First-principles data

Calculations on ScBiSe (P4/nmm, tetragonal) with r²SCAN+rVV10, from the Fermi surface yield a mean plasma frequency of 5.03 eV. Calculations on Al₂ScB₆ (P6/mmm, hexagonal) with r²SCAN yield a shear modulus of 109 GPa and a Young's modulus of 277 GPa. Calculations on Nb₂Ti₂Ba₃KO₁₂ (P-4m2, tetragonal) with r²SCAN yield a formation energy of -3.19 eV/atom. Calculations on Sn₆V₆Ho (P6/mmm, hexagonal) with r²SCAN yield a plasma energy in r2SCAN of 1.90 eV, a resistivity at 300 K of a square wire 8 nm wide in r2SCAN of 123.3 μΩ cm, a phonon-limited resistivity at 77 K by Ziman's formula of 19.57 μΩ cm, a Drude lifetime of the electrons at 300 K in r2SCAN of 15.6 fs, a rise of the phonon-limited resistivity with temperature at 300 K in r2SCAN of 0.343 % per K and a ratio of the highest to the lowest resistivity by direction in r2SCAN of 2.30.